Ti4Ta9V5Ge6C12 (space group Cm) by DFT-r2SCAN -> magnetic moment per atom 0.0 μB/atom
Ruddlesden-Popper SrLa2Al2O7 by DFT-r2SCAN -> magnetic moment per atom 0.0 μB/atom
Mg3S4 (space group P-3m1) by DFT-r2SCAN -> magnetic moment per atom 0.0 μB/atom
Al2Si8C9O (space group P3m1) by r2SCAN+rVV10 -> magnetic moment per atom 0.0 μB/atom
Ta4Ni3Si2 (space group P-62m) by DFT-r2SCAN -> magnetic moment per atom 0.0 μB/atom
Hf2Si (dihafnium silicide) (space group P6222) by DFT-r2SCAN -> magnetic moment per atom 0.0 μB/atom
Lu2Hf2Ti2Ga3N3 (space group Cmc21) by DFT-r2SCAN -> magnetic moment per atom 0.0 μB/atom
Mn4Fe10AlB4 (space group P-42m) by DFT-r2SCAN -> magnetic moment per atom 1.8 μB/atom
Nb3SiTe6 (space group Pnma) by r2SCAN+rVV10 (remark: the magnetic order is undecided) -> magnetic moment per atom 0.0 μB/atom
Na2TiMn2As2O2 (space group I4/mmm) by DFT-r2SCAN -> magnetic moment per atom 0.0 μB/atom
Sc2Mg2Pt (space group I4/mmm) by DFT-r2SCAN -> magnetic moment per atom 0.0 μB/atom
Mg4Zn4TeS7 (space group F-43m) by DFT-r2SCAN -> magnetic moment per atom 0.0 μB/atom